Formula  System  Theory  Remark  Quadrupole coupling C_Q of ¹⁷O [MHz]  Field-gradient asymmetry η
low-density a-InGaZnO₄ model with ρ = 5.24 g·cm⁻³  O atom (bonded to 3 In and 1 Zn; 3.42 Å from the defect) at an O vacancy holding one H (charge -1; as H on metal; the missing O was bonded to 1 In, 1 Ga and 1 Zn; nearest metals Ga at 1.7 Å, Zn at 1.9 Å, Zn at 2.9 Å, In at 3.2 Å and In at 3.6 Å)  DFT-r2SCAN  such values missed their lab check; a learned potential made the glass; it may ionize in a larger cell; metals trap two of the electrons, and in HSE06 such forms are almost never as stable as charge +1  3.69  0.48